Simulation summary

## intermetallic SrLa5In4 (P4/mmm, No. 123)
r2SCAN+rVV10 results
density of states within about 0.4 eV of the Fermi level: 0.923 states/eV per atom

## CaCu2GaGe (calcium copper gallium germanide) (Imm2, No. 44), (0 1 0) surface plane, 12.2 Å film
HSE03 results
calculated band gap: 0.00 eV

## Bi2MnGeS6 (R3, No. 146), neutral Mn on the Bi site (site 2 of 2), 30-atom cell
PBEsol+DMFT results
remark: not the ground state; doubtful: the cells may differ in a second way, such as a distortion that only some of them made, so their differences needn't come from the stated change
largest lasting moment of a d shell in the paramagnet: 4.684 μB
largest instantaneous moment of a d shell: 4.718 μB

## TaNb2Si2 (P4/mbm), (100) surface, 13.4 Å film
r2SCAN+SOC results
density of states within about 0.2 eV of the Fermi level: 0.510 states/eV per atom

## K2NaMnCl6 (potassium sodium manganese chloride) (I4/m, No. 87), neutral Cl vacancy (2-fold site), 30-atom cell
DD-PBE0 results
calculated widest gap near the Fermi level: 2.047 eV
calculated gap between filled and empty levels: 0.000 eV
net spin moment of the cell: 13 μB
largest spin moment on one atom: 4.326 μB

## PbCdSTe (R3m), (11-20) surface, 6.3 Å film
PBEsol results
ionization energy: 5.02 eV

## NbNiB (niobium nickel boride) (P-62m, No. 189)
SOGGA results
remark: doubtful: the average over energy may be far from the value at the Fermi level itself, and can even change the other way
density of states within about 0.4 eV of the Fermi level: 0.587 states/eV per atom

## Hf3WC4 (hafnium tungsten carbide) (C2/m, No. 12)
PBEsol results
lowest optical phonon at the zone centre (negative if imaginary): 109.4 cm⁻¹

## ScRhSi3 (Cmmm)
r2SCAN results
volume: 16.5 Å³/atom

## Mg2ZnS2Se (Cmc21), Bi substituting for Zn, 1 in 8
HSE06 results
calculated widest gap near the Fermi level: 1.589 eV
calculated gap between filled and empty levels: 1.145 eV
net spin moment of the cell: 1 μB
largest spin moment on one atom: 0.318 μB

## intermetallic PdAu5In2 (Pbam, No. 55)
r2SCAN results
density of states within about 0.4 eV of the Fermi level: 0.340 states/eV per atom

## intermetallic Cu5In (P-62m, No. 189), (10-10) surface plane, 15.9 Å film
LDA results
remark: doubtful: it includes the strain energy of another functional's geometry
surface energy: 2.17 J/m2

## WSi (tungsten silicide) (P4/nmm, No. 129)
HSE06 results
remark: doubtful: it includes the strain energy of another functional's geometry
formation energy: -0.26 eV/atom

## intermetallic SrRh2Ga2 (I4/mmm, No. 139), neutral interstitial N, 25-atom cell
PBEsol results
density of states within about 0.4 eV of the Fermi level: 0.258 states/eV per atom

## fcc Zr, neutral interstitial B, 27-atom cell
MS-PBEl results
density of states within about 0.4 eV of the Fermi level: 1.337 states/eV per atom

## intermetallic TiTaMnIr, (110) film, about 9 Å thick, with Co for the outermost Ir
PBEsol results
mean distance to the nearest neighbour: 2.500 Å
height between the outermost atoms: 6.530 Å
distance from a replaced site to the nearest atom of the rest of the film: 2.391 Å

## intermetallic LaPd4Ag2 (I4/mmm, No. 139), Cu substitutional on Ag, 1 in 8
HSE06 results
density of states within about 0.4 eV of the Fermi level: 0.296 states/eV per atom

## K2ScRuO6 (potassium scandium ruthenium oxide) (Fm-3m, No. 225), Lu substitutional on Sc, 1 in 4
r2SCAN results
density of states within about 0.4 eV of the Fermi level: 0.403 states/eV per atom

## intermetallic Pt2Al (Fm-3m, No. 225)
r2SCAN results
density of states within about 0.4 eV of the Fermi level: 0.282 states/eV per atom

## MnFeB2 (manganese iron boride) (Amm2, No. 38)
r2SCAN results
volume: 8.3 Å³/atom

## Ca2Pd4SnSi3 (calcium palladium tin silicide) (P-4m2, No. 115), Ge substitutional on Si (5-fold site), 1 in 12
r2SCAN-L results
remark: doubtful: it includes the strain energy of another functional's geometry
substitution energy: 0.12 eV

## MnPt2Se6, neutral Se-on-Pt antisite in a sheet, 27-atom cell
HSE06 results
calculated widest gap near the Fermi level: 0.876 eV
calculated gap between filled and empty levels: 0.876 eV
net spin moment of the cell: 9 μB
largest spin moment on one atom: 3.703 μB

## La2Ir4CuAs3 (lanthanum iridium copper arsenide) (P-4m2, No. 115), neutral native As interstitial, 30-atom cell
r2SCAN results
largest shift of a host atom: 2.261 Å

## Tl3Cu3Ta2S8 (P1), As substituting for S (site 1 of 4), 1 in 16
r2SCAN+rVV10 results
net spin moment of the cell: 1 μB
largest spin moment on one atom: 0.242 μB

## Cu5Ge (copper germanide) (C2/m, No. 12)
r2SCAN+SOC results
remark: doubtful: it includes the strain energy of another functional's geometry
formation energy: 0.02 eV/atom

## InSnSb (indium tin antimonide) (P6_3mc, No. 186)
PET-MAD-S 1.6 (machine-learned potential) results
shear modulus (Hill average): 16.83 GPa
Young's modulus (Hill average): 42.45 GPa
elastic constant C11: 52.63 GPa
elastic constant C12: 24.08 GPa
elastic constant C13: 21.37 GPa
elastic constant C33: 34.84 GPa

## TaNbCo (Fmmm), (110) surface, 4.3 Å film
r2SCAN results
calculated band gap: 0.00 eV

## TaWMo (Fmm2), (100) surface, 7.9 Å film
r2SCAN results
density of states within about 0.2 eV of the Fermi level: 0.943 states/eV per atom

## WPd4 (I4/m)
PET-OMat-S (machine-learned potential) results
formation energy: -0.13 eV/atom

## Sc4AsSe3 (Cmmm, No. 65)
LDA results
density of states within about 0.4 eV of the Fermi level: 0.540 states/eV per atom

## Cs2AuP (cesium gold phosphide) (Cmcm, No. 63)
r2SCAN results
calculated band gap: 0.95 eV

## Co2HfSi2 (cobalt hafnium silicide) (I4/mmm, No. 139), As substitutional on Co, 1 in 10
HSE06 results
density of states within about 0.4 eV of the Fermi level: 0.339 states/eV per atom